Simulation summary

With rev-vdW-DF2, we obtain for boron interstitial in the subsurface region of tetragonal MoSi<sub>2</sub>(112) (Si-terminated) (B areal density 1.2 nm⁻², energetically preferred site in the top 2.15 Å of the solid) a ν<sub>min</sub>(B) (lowest of 3 modes, fixed host) of 401 1/cm, a middle of three vibrational eigenfrequencies with only the B atom free to move of 587 1/cm and a wavenumber ν̃ of the highest of three localised boron vibrations in a static lattice of 628 1/cm.